Calculated properties

At the r2SCAN meta-GGA level, Au5NiSb (space group P4/mmm) (on the lattice of Au5NiAs) shows an average nearest-neighbour interatomic distance of 2.763 Å and an average distance from the Sb site to its 8 nearest neighbors of 2.786 Å.
According to r2SCAN meta-GGA, AlB2-type NbB2 (space group P6/mmm) (+2.25% shear strain between [1-100] and [11-20]) has an average nearest-neighbour interatomic distance of 1.992 Å, a minimum distance from B to its nearest neighbors of 1.773 Å and a longest B bond length in the first coordination shell of 1.810 Å.